Simulation summary

ωB97M-V//PBE0-D3(BJ) run on the gas-phase reaction PdBr2 → PdBr + Br (remark: not checked against measurements; unsure, as CCSD(T) disagrees; a ground state's spin is unsure) finished: bond dissociation enthalpy, ΔH_298 = 155.0 kJ mol⁻¹, ΔrG (298 K, 1 bar) = 120 kJ mol⁻¹, ΔrG (500 K, 1 bar) = 96 kJ mol⁻¹, ΔrG (700 K, 1 bar) = 72 kJ mol⁻¹
CCSD(T)//PBE0-D3(BJ) run on gas-phase reaction GeI3 → GeI2 + I finished: bond dissociation enthalpy, ΔH_298 = 92.5 kJ mol⁻¹
ωB97M-V//PBE0-D3(BJ) run on gas-phase reaction GeMe3(NMe2) → GeMe3 + NMe2 (remark: not checked against measurements) finished: bond dissociation enthalpy, ΔH_298 = 314.9 kJ mol⁻¹, ΔrG (298 K, 1 bar) = 259 kJ mol⁻¹, ΔrG (500 K, 1 bar) = 221 kJ mol⁻¹, ΔrG (700 K, 1 bar) = 183 kJ mol⁻¹
ωB97M-V//PBE0-D3(BJ) in PySCF run on the gas-phase reaction MoF3(OH)2 → MoF2(OH)2 + F finished: bond dissociation enthalpy, ΔH_298 = 424.9 kJ mol⁻¹
ωB97M-V//PBE0-D3(BJ) run on the gas-phase reaction Ba(dmae)2 → Ba(dmae) + dmae, dmae: 2-dimethylaminoethoxo (remark: not checked against measurements) finished: bond dissociation enthalpy, ΔH_298 = 438.2 kJ mol⁻¹, ΔrG (298 K, 1 bar) = 375 kJ mol⁻¹, ΔrG (500 K, 1 bar) = 329 kJ mol⁻¹, ΔrG (700 K, 1 bar) = 284 kJ mol⁻¹
PBE0-D3(BJ) run on gas-phase reaction BCl2(SH) → BCl2 + SH (remark: not checked against measurements) finished: bond dissociation enthalpy, ΔH_298 = 432.6 kJ mol⁻¹, ΔS_rxn at 298 K and 1 bar = 155 J/(mol K)
ωB97M-V//PBE0-D3(BJ) run on gas-phase reaction InMe2(NEtMe) → InMe2 + NEtMe (remark: not checked against measurements) finished: bond dissociation enthalpy, ΔH_298 = 262.1 kJ mol⁻¹, ΔrG (298 K, 1 bar) = 206 kJ mol⁻¹, ΔrG (500 K, 1 bar) = 167 kJ mol⁻¹, ΔrG (700 K, 1 bar) = 128 kJ mol⁻¹
ωB97M(2)//PBE0-D3(BJ) run on gas-phase reaction BeBr2 → BeBr + Br (remark: not checked against measurements) finished: bond dissociation enthalpy, ΔH_298 = 463.0 kJ mol⁻¹